Simulation summary

1. intermetallic SrY₂Al₉ (No. 166), zirconium incorporated on the strontium sublattice, 1 of 4 replaced: HSE06 density of states within about 0.4 eV of the Fermi level 0.376 states/eV per atom
2. Mg3TaIr4 (P4/mmm), neutral Mg-on-Ta antisite, 32-atom cell: r2SCAN density of states within about 0.4 eV of the Fermi level 0.338 states/eV per atom
3. Hf₂TaS₅Te (No. 156), niobium incorporated on the hafnium sublattice (6-fold site), 1 of 8 replaced: LDA density of states within about 0.4 eV of the Fermi level 0.420 states/eV per atom
4. NiAu4Cu2 (I4/mmm), neutral Ni vacancy, 28-atom cell: HSE06 (remark: doubtful: the average over energy may be far from the value at the Fermi level itself, and can even change the other way) density of states within about 0.4 eV of the Fermi level 0.267 states/eV per atom
5. platinum bismuth antimonide Pt₂BiSb (No. 187), neutral antimony monovacancy, 32-atom simulation cell: PBEsol density of states within about 0.4 eV of the Fermi level 0.487 states/eV per atom
6. intermetallic Mg₆RhIn₂ (No. 157): optB88-vdW (remark: doubtful) density of states within about 0.4 eV of the Fermi level 0.365 states/eV per atom
7. intermetallic Y₄Ir₄Ga (No. 12), neutral gallium-on-iridium antisite defect (9-fold site), 27-atom simulation cell: PBEsol density of states within about 0.4 eV of the Fermi level 0.637 states/eV per atom
8. calcium nickel silver germanide CaNiAgGe (No. 129): HSE06 density of states within about 0.4 eV of the Fermi level 0.455 states/eV per atom
9. intermetallic NiCu₃ (No. 123), neutral oxygen at an interstitial site, 32-atom simulation cell: r2SCAN density of states within about 0.4 eV of the Fermi level 0.666 states/eV per atom
10. LuMn4Al8 (C2/m), Ni substituting for Al (14-fold site), 1 in 16: r2SCAN density of states within about 0.4 eV of the Fermi level 0.670 states/eV per atom
11. intermetallic Sc₃Ru₂Ni (No. 123): r2SCAN+rVV10 density of states within about 0.4 eV of the Fermi level 0.499 states/eV per atom
12. calcium iridium oxide Ca₅Ir₃O₁₂ (No. 189), lithium incorporated on the calcium sublattice (6-fold site), 1 of 10 replaced: r2SCAN density of states within about 0.4 eV of the Fermi level 0.555 states/eV per atom
13. tantalum niobium boride Ta₂NbB₆ (No. 162), neutral tantalum monovacancy, 27-atom simulation cell: TPSS density of states within about 0.4 eV of the Fermi level 0.234 states/eV per atom
14. yttrium scandium oxide Y₂Sc₂O (No. 123), neutral scandium-on-yttrium antisite defect, 30-atom simulation cell: TM density of states within about 0.4 eV of the Fermi level 1.165 states/eV per atom
15. intermetallic Pt₆PdSn (No. 123), cadmium incorporated on the tin sublattice, 1 of 4 replaced: PBEsol density of states within about 0.4 eV of the Fermi level 1.028 states/eV per atom
16. scandium silicide Sc₄Si₃ (No. 220): rSCAN density of states within about 0.4 eV of the Fermi level 0.463 states/eV per atom